Computed values

crystal  symmetry  functional  mean atomic volume [Å3/atom]
Zr₂AlB  No. 166  r2SCAN+rVV10  18